{"formula": "HfTi4N5", "sg": "Immm", "case": "(001) surface, 7.6 Å film", "xc": "PBE", "near-Fermi-level density of states (DOS, window half-width ≈ 0.2 eV) [states/eV per atom]": 0.546}
{"formula": "Mo1 Se2 Te2 W1", "sg": "P3m1", "case": "substitutional niobium impurity at the tungsten site (Nb_{W}), 1 in 4", "xc": "PBE+D3(BJ)", "cell parameter a [Å]": 3.409, "cell length c [Å]": 13.01, "average bond length at the dopant site (6 nearest neighbors) [Å]": 2.656, "change in average atomic volume [%]": 0.295}
{"formula": "Bi1 Sb7 Te12", "sg": "R3m", "xc": "PET-OMat-S+D3(BJ) (machine-learned potential)", "average volume per atom [Å³ per atom]": 32.2}
{"formula": "Al1 Sb1(110) surface", "case": "17.5 Å film", "xc": "HSEsol", "EA [eV]": 4.09, "experiment": "electron affinity 3.65 eV (single crystal, (110) face, photoelectric threshold minus gap)"}